alpha-quartz GeO2, B replacing Ge (B_Ge) by HSE06 (remark: the carriers may be the host's own; a charge may not be stable; not checked against measurements) -> highest stable charge 1 e
zinc-blende BP (space group F-43m), Ru on B's site by HSE06 -> highest stable charge 1 e, lowest stable charge -1 e
ordered In0.75Al0.25As (space group P-43m, no. 215), Zn replacing In (Zn_In), an ordered alloy by r2SCAN+rVV10 with HSE06 band edges (remark: this method missed its lab check) -> highest stable charge 0.00 e, lowest stable charge -1 e
o-HfO2 (space group Pca2_1, no. 29), Bi replacing Hf (Bi_Hf) by HSE06 (remark: this method missed its lab check) -> highest stable charge 1 e, lowest stable charge -1 e